{"compound": "CoCuSi₄", "space_group": "R3̄m", "method": "PBEsol", "atomic volume [A^3/atom]": 13.4}
{"compound": "Mg3Cd3SeTe5", "space_group": "P3m1", "method": "GLLB-SC", "harmonic average of the effective mass of holes over crystal directions [m_0]": 0.372}